Within PBEsol ΔSCF on r2SCAN+rVV10 geometries, a surface Ru atom (bonded to H, 6 Al and 4 Ru, and to C and B of the adsorbate; 0.1 Å above the adsorbate-free surface's top heavy atom; one of 2 alike) beside intact adsorbed BMe3 on pristine RuAl(110) (1.00 nm⁻² coverage) (remark: its lab check passed, but had no case like this) is found to have a core-level Ru 3d5/2 binding-energy shift (relative to the substrate's own line) of 0.19 eV.